Computed values

Within r²SCAN, C14H18Ag2Cl4N2 in C2/m, No. 12 (biaxial ε_∥ = -3%, (001) plane) is found to have a calculated energy band gap of 0.71 eV.
LiLa2CuO2S2 in P-4m2, No. 115 was studied in GGA-PBEsol, where its calculated energy band gap equals 2.07 eV.
barium fluorozirconate in Fm-3m, No. 225 (biaxial ε_∥ = -2.25%, (110) plane) was studied in HSE, where its crystallographic density D_x equals 2.977 g/cc, its mean nearest-neighbour distance equals 2.069 Å, its shortest center-to-vertex distance in the Ba coordination polyhedron equals 2.505 Å, its longest Ba bond length in the first coordination shell equals 2.596 Å and its out-of-plane strain ε_⊥ for the (110) orientation equals 2.236 %.
Within AM05, iridium is found to have an average DOS within approximately ±0.2 eV of the Fermi level of 0.909 states/eV per atom and a mean Fermi velocity ⟨v_F⟩ of 7.955 10⁵ m/s.
LiAlSnPbO6 in R3 was studied in SCAN (remark: doubtful: it includes the strain energy of another functional's geometry), where its formation enthalpy equals -2.04 eV/atom.
Ti5Sb in Cmmm, No. 65 was studied in MACE-MPA-0 (machine-learned potential) (remark: doubtful: it relaxed to a cell whose proportions differ from the given one's by over 8%), where its wavenumber of the lowest-lying optical phonon at the Brillouin zone centre (negative if imaginary) equals 90.55 cm-1.
ordered InSb0.2As0.8 in I4/mmm, No. 139 (external pressure of 0.5 GPa) was studied in r²SCAN, where its average DOS within approximately ±0.2 eV of the Fermi level equals 0.505 states/eV per atom.
Within WC, BaIn2 in Imma, No. 74 is found to have an average DOS within approximately ±0.4 eV of the Fermi level of 0.344 states/eV per atom.
GdAu6Si2 in P4/mmm was studied in GGA-PBEsol, where its near-E_F spin polarization equals -11.43 % and its max. atomic spin moment m_s equals 6.934 μB.
VWZn in P3m1, No. 156 (+2% equibiaxial strain in (11-20), other strain components zero) was studied in r²SCAN, where its calculated energy band gap equals 0.00 eV.
Within r²SCAN+rVV10, PdIn5 in P4/mmm, No. 123 is found to have a formation enthalpy of -0.23 eV/atom.
Mn5In in Cmmm, No. 65 (under uniaxial strain of +1% in the [010] direction) was studied in PBEsol+DMFT, where its largest paramagnetic-state d-shell local moment at long times equals 3.190 μB and its largest instantaneous d-shell moment m_inst equals 3.416 μB.
HgInTeI in P3m1, No. 156 was studied in DFT-LDA (remark: without LO-TO splitting), where its highest-frequency Γ mode without LO–TO splitting equals 198 cm-1.
Within r²SCAN+rVV10, C14H24Si2 in C2/m, No. 12 (external pressure of 1 GPa) (remark: doubtful) is found to have an electron effective mass m* of 2.01 m_e.
La5Ag2Sn in I4/mcm, No. 140 was studied in PET-OMat-S (machine-learned potential), where its Hill shear modulus equals 12.52 GPa, its Young's modulus (Voigt–Reuss–Hill average) equals 34.04 GPa, its C11 equals 56.07 GPa, its C12 equals 31.03 GPa, its C13 equals 35.93 GPa and its C33 equals 45.66 GPa.
CaWO4 in I41/a was studied in HSE, where its calculated lowest direct bandgap equals 5.594 eV.
Within SevenNet-l3i5 (machine-learned potential), delafossite ScAgO2 in R-3m is found to have a V/N of 14.2 Å³ per atom.
Sc2Te3 in R-3c was studied in HSE (remark: doubtful: it includes the strain energy of another functional's geometry), where its formation enthalpy equals -1.42 eV/atom.
Within HSE, Ag2Co8Ni in C2/m, No. 12 is found to have a calculated energy band gap of 0.00 eV.
Within GGA-PBEsol, Fe3CuPtNi7 in Pmmm is found to have an average DOS within approximately ±0.4 eV of the Fermi level of 0.901 states/eV per atom, a near-E_F spin polarization of -60.47 % and a max. atomic spin moment m_s of 2.941 μB.
LiHfIrSn in F-43m, No. 216 was studied in r²SCAN, where its hole effective mass (harmonic mean over directions) equals 0.627 m_e, its Hill shear modulus equals 81.48 GPa, its Young's modulus (Voigt–Reuss–Hill average) equals 208.2 GPa, its C11 equals 225.4 GPa and its C12 equals 121.0 GPa.
Within HSE, A15 niobium stannide (under uniaxial strain of +0.8% in the [001] direction) is found to have a calculated energy band gap of 0.00 eV. Experiment gives unstrained Nb3Sn (A15, Pm-3n) a band gap of 0 eV (a metal, no gap).
MgCoPb in P4/nmm, No. 129 was studied in GGA-PBEsol, where its wavenumber of the lowest-lying optical phonon at the Brillouin zone centre (negative if imaginary) equals 72.18 cm-1.
Ba5Bi2OSe in P4/mmm, No. 123 was studied in GGA-PBEsol, where its Debye temperature from elastic wave velocities equals 183.1 K.